one added water molecule (whole or as two hydroxyls) in amorphous In-Ga-Zn oxide (In:Ga:Zn = 1:3:6), at a site beside a void where it rests at charge 0 as two hydroxyls, with O bonded to Ga at 1.94 Å, Zn at 1.97 Å, Zn at 2.25 Å, and O bonded to Zn at 1.95 Å, Zn at 1.97 Å, Fermi level at the conduction band minimum, against water vapour by r2SCAN meta-GGA (remark: a learned potential made the glass; not checked against measurements, and a related check on crystals missed; without dispersion; one site in one model) -> formation energy of the defect in the 0 charge state -0.94 eV
interstitial H near the interface of orthorhombic HfO2(100) on amorphous SiO2, 0.8 Å into the amorphous SiO2 from interface 2, bonded to 1 O at charge +1, bonded to 2 Hf at charge -1, Fermi level at the VBM of orthorhombic HfO2, against H2 molecules by r2SCAN meta-GGA (remark: one site in one model; the H stays a proton, with its electrons on the stack's own atoms; not checked against measurements) -> formation energy, charge state 0 2.20 eV
adsorbed Mo(HBr)(NH2)Br on β-phase Mo2N(001) with a mixed Mo–N termination by optB88-vdW//rev-vdW-DF2 (remark: the same calculation in rev-vdW-DF2 missed its lab check; some starts fell apart, so it may be short-lived) -> reaction energy to form it from solid molybdenum and gaseous HBr, NH3 and H2 -2.93 eV
CNH2 on the Si-terminated IrSi(011) surface (axes b < a < c) by optB88-vdW//rev-vdW-DF2 (remark: the same calculation in rev-vdW-DF2 missed its lab check) -> formation energy referenced to gas-phase CH4, NH3 and H2 1.42 eV